First-principles data

tetragonal tin(II) oxide, nanosheet, 3 layers
functional: LDA
electron affinity: 4.1 eV
experiment: SnO (P4/nmm): electron affinity = 3.8 eV (printed film about 4 nm thick, UPS)

Sn₄S₃Se₅ (P1), substitutional bromine on the sulfur site (Br(S)) (site 3 of 3), 1 in 6
functional: PBE+D3(BJ)
lattice constant a: 3.809 Å
lattice constant b: 6.557 Å
lattice constant c: 12.56 Å
mean distance from the doped site to its 3 nearest neighbours: 2.894 Å
change in volume per atom: 2.473 %

TiBiScRuO₆ (R3)
functional: PBEsol
mean electron mass: 3.40 m_e

TiTaAl₄(0 1 0) (Amm2), 5.9 Å film
functional: r2SCAN+SOC
work function: 4.3 eV

rutile GeO2 (P42/mnm), (001) surface, 7.2 Å film
functional: PBE
electron affinity: 6.3 eV

Hf3Nb2CN4 (R-3m), neutral Nb vacancy, 40-atom cell, from the pure elements
functional: PBEsol
defect formation energy: 2.6 eV

zirconium disilicide (Cmcm), neutral silicon vacancy (V(Si)) (next to 4 Si and 4 Zr), 54-atom cell, Si-rich
functional: LDA
remark: doubtful: it includes the strain energy of another functional's geometry
defect formation energy: 1.8 eV

ZrNbB₄ (Immm)
functional: rev-vdW-DF2
density of states within about 0.4 eV of the Fermi level: 0.246 states/eV per atom